DFT results

We ran HSE06 hybrid DFT on F on C's site next to a vacancy of Si in 4H-SiC (P63mc) (4H polytype, charge 0, spin 1/2, on the hexagonal site of C and the quasi-cubic site of Si, about C1 symmetry, nucleus: C with 4 Si at 1.87 to 1.90 Å, 2.93 Å from the atom with the most spin) and found that its ¹³C hyperfine A-tensor eigenvalue closest to zero is 12.2 MHz, its principal ¹³C hyperfine coupling constant of intermediate magnitude is 12.3 MHz, its largest-magnitude principal component of the carbon-13 HFC tensor is 21.6 MHz and its core-polarization correction to the ¹³C Fermi-contact hyperfine coupling is -2.92 MHz. When As on C's site in C (Fd-3m) (charge 0, spin 1/2, about C3v symmetry, nucleus: C with 4 C at 1.53 to 1.55 Å, 4.38 Å from the atom with the most spin, mean of 3 alike) is calculated with HSE06 hybrid DFT (remark: the cell is far too small for this state), the ¹³C hyperfine A-tensor eigenvalue closest to zero is 36.1 MHz, the principal ¹³C hyperfine coupling constant of intermediate magnitude is 36.2 MHz, the largest-magnitude principal component of the carbon-13 HFC tensor is 37.2 MHz and the core-polarization correction to the ¹³C Fermi-contact hyperfine coupling is 0.90 MHz.